Compound, Theory, Remark, Result
orthorhombic InGaN2(010) [wurtzite (10-10)] on top of orthorhombic Ge2ON2(110), r2SCAN+rVV10, -, work of separation 1.83 J/m²; shortest nearest-neighbor distance across the interface 1.86 Å; interfacial dipole shift -0.670 eV
P4/mbm Ta3B2(100) on P4/mmm MnAl(001), r2SCAN+rVV10, -, work of separation 4.78 J/m²; shortest nearest-neighbor distance across the interface 2.08 Å; work function difference (film minus the substrate) -0.143 eV
I4/mmm TiAl3(001) on Fm-3m Tl2PtCl6(110), r2SCAN+rVV10, this method failed a lab check: work of separation, work of separation 1.53 J/m²
"bcc Ta(110) on top of orthorhombic CaTiO3(010), lattice match 4", r2SCAN+rVV10, this method failed a lab check: work of separation, work of separation 2.65 J/m²
TiO2(110) [P4_2/mnm] on top of tetragonal CdZnTe2(100) [zincblende (110)], r2SCAN+rVV10, -, work of separation 0.619 J/m²; shortest nearest-neighbor distance across the interface 2.35 Å; interfacial dipole shift 0.0573 eV
monoclinic Bi2Se3O10(11-1) on top of cubic CaSe(100), r2SCAN+rVV10, -, work of separation 0.545 J/m²; shortest nearest-neighbor distance across the interface 2.23 Å; interfacial dipole shift 0.721 eV
"orthorhombic YSi(001) on top of hexagonal Ti(0001), lattice match 4", r2SCAN+rVV10, -, work of separation 2.85 J/m²; shortest nearest-neighbor distance across the interface 2.57 Å; work function difference (film minus the substrate) -1.45 eV
"C40 NbGe2(0001) on top of fcc Cu(100), lattice match 3", r2SCAN+rVV10, -, work of separation 3.19 J/m²; shortest nearest-neighbor distance across the interface 2.43 Å; work function difference (film minus the substrate) -0.196 eV
cubic V3Sn(100) on top of orthorhombic InI(010), r2SCAN+rVV10, this method failed a lab check: work of separation, work of separation 1.38 J/m²
bilayer of FeCoTe4, r2SCAN+rVV10, this method failed a lab check: work of separation, work of separation 0.543 J/m²
"tetragonal YB4(100) on top of bcc W(110), lattice match 2", r2SCAN+rVV10, -, work of separation 3.13 J/m²; shortest nearest-neighbor distance across the interface 2.32 Å; work function difference (film minus the substrate) -1.21 eV
Aea2 Si2CN4(100) on P3121 GeO2(10-11), r2SCAN+rVV10, -, work of separation 2.33 J/m²; shortest nearest-neighbor distance across the interface 1.60 Å; interfacial dipole shift 0.286 eV
"cubic NiAl(111) on top of cubic PdCu3(110), lattice match 4", r2SCAN+rVV10, -, work of separation 4.05 J/m²; shortest nearest-neighbor distance across the interface 2.38 Å; work function difference (film minus the substrate) -0.0827 eV
I4/mcm CuAl2(101) on I-42d AgInSe2(101), r2SCAN+rVV10, this method failed a lab check: work of separation, work of separation 1.16 J/m²
Pd(111) on WC-terminated W2C(110) (ζ-Fe2N type), r2SCAN+rVV10, -, work of separation 4.19 J/m²; work of adhesion (capped at twice the metal surface energy) 3.78 J/m²; contact angle (CA) 0 degrees; metal–substrate distance 1.62 Å
rhombohedral MoS2(0001) on top of trigonal AlPO4(0001), r2SCAN+rVV10, -, work of separation 0.305 J/m²; shortest nearest-neighbor distance across the interface 2.70 Å; interfacial dipole shift -0.741 eV